Calculations on ordered Al₀.₅Ga₀.₅As (space group Cm) with LDA yield an atomic volume of 22.4 A^3/atom.